Q: What does r2SCAN+rVV10 give for ZnAl2Si (P4/mmm, No. 123)?
A: The crystallographic density Dx is 4.05 g/cm³, the energy relative to the most stable decomposition products is 192 meV atom⁻¹, the atomisation energy per atom is 3.31 eV atom⁻¹ and the N(EF) is 0.33 per eV per atom.

Task: estimate the r2SCAN+rVV10, for the best-conducting or the mean polarisation result for Ca3Bi2O (Cmcm, No. 63).
Answer: first plasmon energy Ep (best-conducting or mean polarisation) 2.63 eV

Q: What does perturbation theory (r2SCAN) give for zinc-blende GaSb (F-43m)?
A: The high-frequency dielectric constant used as input to AMSET is 15.2.

Task: estimate the r2SCAN+rVV10 result for KTaSe3 (P6_3mc, No. 186).
Answer: E_form -1.08 eV atom⁻¹